Q: What does AM05 give for Pb6SSeTe4 (Cm, #8) (remark: doubtful: it includes the strain energy of another functional's geometry)?
A: The E_f is -0.40 eV per atom.

Q: What does r2SCAN give for In2Si2O7 (P2_1/c, #14)?
A: The E_f is -2.54 eV per atom.